rhombohedral ordered Cd0.75Zn0.25S(11-20) surface in No. 160, t_film = 8.1 Å | PET-OMat-S (machine-learned potential) | γ_surf 0.32 J/m^2